DFT results

r²SCAN predicts that an ordered alloy with Al on 1 of 16 Cu sites in Cu in Fm-3m (neutral Cu15Al cell of symmetry Im-3m, in tension along [110], other stresses relaxed) (remark: not checked against measurements; earlier instabilities weren't tested) has an ideal tensile strength σ_ideal at the first Cauchy stress maximum of 4.97 GPa, an ε_eng at peak tensile stress of 6.9 % and a change in ideal tensile strength relative to the pure host of -8.6 %.